Computed values

compound	space group	theory	result
tetragonal K4W2OCl10	I4/mmm, no. 139	r2SCAN+U+rVV10	ab-plane effective electron mass 32 m0; me*[001] 4.0 m0
triclinic C34H30O8	P-1, no. 2	r2SCAN+rVV10	electron effective mass at 18° from the a axis 0.33 m0; me* (6° from [001]) 5.8 m0
rhombohedral manganese selenide	R-3m, no. 166	DFT-r2SCAN	ab-plane effective electron mass 0.71 m0
monoclinic Rb2Na2PuSe4	C2/m, no. 12	r2SCAN+rVV10	effective electron mass in the b direction 13 m0; electron eff. mass (3° off the (100) normal) 13 m0; me* (3° from [001]) 41 m0
hexagonal Cs3B6H12S4Br	P6_3mc, no. 186	DFT-r2SCAN	ab-plane effective electron mass 2.0 m0; me*[001] 1.9 m0
monoclinic CaSbO2Br	P2_1/m, no. 11	DFT-r2SCAN	effective electron mass in the b direction 0.56 m0; electron effective mass me* at 3° to [10−1] 0.88 m0; electron effective mass me* at 5° to [101] 11 m0
EuNpO3	Pnma	DFT-r2SCAN	effective electron mass in the b direction 1.3 m0; electron effective mass along [100] 2.2 m0; me*[001] 2.2 m0
strontiohurlbutite (SrBe2(PO4)2)	-	DFT-r2SCAN	electron effective mass me* at 15° from the (001) normal 0.51 m0; effective electron mass in the b direction 0.54 m0; electron effective mass at 15° from the a axis 0.55 m0
orthorhombic Y4Mo4O11	Pbam, no. 55	r2SCAN+U	me*[001] 1.5 m0
monoclinic VAsO4	P2_1/c, no. 14	DFT-r2SCAN	me* (6° from [001]) 17 m0; effective electron mass in the b direction 19 m0; electron eff. mass (6° off the (100) normal) 30 m0
orthorhombic Sm2SiO4Se	Pbcm, no. 57	DFT-r2SCAN	electron effective mass along [100] 0.96 m0; me*[001] 1.4 m0; effective electron mass in the b direction 2.4 m0
monoclinic PTO	P2_1/m, no. 11	DFT-r2SCAN	effective electron mass in the b direction 1.1 m0; electron eff. mass (17° off the (100) normal) 2.4 m0; me* (17° from [001]) 3.7 m0
orthorhombic Ba2BiAlTe5	Cmc2_1, no. 36	r2SCAN+rVV10	electron effective mass along [100] 0.15 m0; me*[001] 0.61 m0; effective electron mass in the b direction 1.2 m0
monoclinic Ti3Sn5S12	Pm, no. 6	r2SCAN+rVV10	effective electron mass in the b direction 0.47 m0; electron effective mass at 10° from the a axis 6.9 m0; electron effective mass me* at 10° from the (001) normal 14 m0
Bi2O2S	P-3m1	DFT-r2SCAN	ab-plane effective electron mass 0.29 m0; me*[001] 0.37 m0
monoclinic Al2VCl8	C2/c, no. 15	r2SCAN+U+rVV10	effective electron mass in the b direction 4.9 m0
monoclinic Ba3Ta2S8	P2/m, no. 10	r2SCAN+rVV10	effective electron mass in the b direction 0.40 m0; electron effective mass me* at 7° to [101] 0.50 m0; electron effective mass me* at 10° to [10−1] 0.83 m0
BaZnNpO5	C2/c	DFT-r2SCAN	me* (2° from [001]) 1.7 m0; effective electron mass in the b direction 7.8 m0; electron eff. mass (2° off the (100) normal) 9.0 m0
monoclinic Na3LaTi2Nb2O12	C2, no. 5	DFT-r2SCAN	me* (7° from [001]) 0.48 m0; electron eff. mass (7° off the (100) normal) 0.54 m0; effective electron mass in the b direction 38 m0
Na2Sm2PaS6	C2/m	r2SCAN+rVV10	electron effective mass me* at 5° from the (001) normal 0.88 m0; electron effective mass at 5° from the a axis 0.96 m0; effective electron mass in the b direction 0.97 m0
tetragonal Cs2BiGaBr6	I4/m, no. 87	r2SCAN+rVV10	ab-plane effective electron mass 0.84 m0; me*[001] 0.089 m0
triclinic C11H9FN2O2	P-1, no. 2	r2SCAN+rVV10	me* (16° from [001]) 7.0 m0; electron effective mass me* at 25° to [111] 14 m0; electron effective mass at 27° from the a axis 37 m0
triclinic erbium selenite	P-1, no. 2	DFT-r2SCAN	electron effective mass me* at 23° to [11−1] 1.3 m0; electron effective mass me* at 21° to [1−11] 1.9 m0; electron effective mass me* at 2° to [011] 4.0 m0
triclinic TaSe4Cl6	P-1, no. 2	r2SCAN+rVV10	conduction-band effective mass 24° off the ac-plane normal 1.4 m0; electron effective mass me* at 18° to [1−11] 2.1 m0; electron effective mass me* at 19° to [11−1] 5.8 m0